DFT results

formula; system; functional; remark; result
reaction Ir(MeCp)(cod)* → Ir(cod)* + (MeCp)* on Ir(211) precovered with 7.7 NH per nm²; 1.82 nm² cell, cod: 1,5-cyclooctadiene; optB88-vdW//rev-vdW-DF2; the same calculation in rev-vdW-DF2 missed its lab check on clean surfaces' barriers; activation energy from the adsorbed reactant 1.13 eV
bond-breaking step CH3CH(CH3)OH* → CH3C(CH3)OH* + hydrogen adatom on rhodium (111) with a preadsorbed PF3 density of 3.0 nm⁻²; 1.01 nm² cell; optB88-vdW//rev-vdW-DF2; the same calculation in rev-vdW-DF2 missed its lab check on clean surfaces' barriers; "activation energy from the adsorbed reactant 0.90 eV; TS energy shift, covered minus clean surface, gas-referenced -0.22 eV"